With r²SCAN on HSE06 geometries, we obtain for Mg incorporated on the Si sublattice adjacent to a vacancy on the N sublattice in β-silicon nitride (charge 0, spin 1/2, on the N site with 3 Si at a mean 1.73 Å, about Cs symmetry, nucleus: N with 3 Si at 1.69 to 1.76 Å, 3.76 Å from the atom with the most spin, mean of 2 alike) (remark: this charge is never the stable one) a ¹⁴N quadrupole coupling constant e²qQ/h of -2.14 MHz and a Voronoi spin population of the atom of 0.032 electrons.